DFT results

With r2SCAN+rVV10//rev-vdW-DF2, we obtain for AlHF2(a) → AlF2(a) + H(a) on RhAl(110)-Al/Rh (remark: the same calculation in rev-vdW-DF2 missed its lab check) a transition-state energy relative to the adsorbed reactant of 0.04 eV and a transition-state energy referenced to the vapour-phase reactant of -2.99 eV. With optB88-vdW//rev-vdW-DF2, we obtain for the decomposition of surface-bound CH3CO to surface-bound CH3C and oxygen adatom on Ni(111) (remark: the same calculation in rev-vdW-DF2 missed its lab check) a transition-state energy relative to the adsorbed reactant of 0.96 eV.